Formula & Case & Method & Remark & Result \\
\hline
reactant-complex minimum on the gas-phase potential energy surface for the protolysis PtCl2(CO)2 + CH3CH(CH3)OH → Pt(CH3CH(CH3)O)Cl(CO)2 + HCl & total electron spin 0 & ωB97X-D3(BJ) & - & d(H–Cl) for the bond formed by the reaction 2.62 angstrom; Mayer bond order for the hydrogen–chlorine bond established in the course of the reaction 0.04 \\
a-InGaZnO (In:Ga:Zn = 1:1:2) & O atom (bonded to 1 In, 1 Ga and 1 Zn; 3.21 Å from the defect) at interstitial H (charge -1; as H on metal; nearest metals In at 1.8 Å, In at 1.9 Å, Zn at 2.2 Å, Zn at 2.9 Å and Zn at 3.2 Å) & LAK on r2SCAN geometries & such values missed their lab check; a learned potential made the glass; usually not the lowest form at this charge; includes a lasting rearrangement of the glass & ¹⁷O quadrupole coupling constant (C_Q) -3.16 MHz \\
Si•(O₂Si) dangling bond near the Si(110)/SiO2 boundary & depth in a-SiO2 = 1.4 Å, relative to interface 1 & HISS & one site in one model; the same calculation in HSE06 missed its lab check & effective U for charge state 0 1.14 eV \\
a-InGaZnO (In:Ga:Zn = 2:1:1) & O atom (bonded to 2 In and 1 Ga; 3.30 Å from the defect) at an O vacancy (charge 0; the missing O was bonded to 3 In and 1 Zn; nearest metals In at 1.8 Å, In at 2.0 Å, Zn at 2.1 Å, In at 2.6 Å and Ga at 3.3 Å) & HSE06 on r2SCAN geometries & such values missed their lab check; a learned potential made the glass & ¹⁷O quadrupole coupling constant (C_Q) 5.51 MHz \\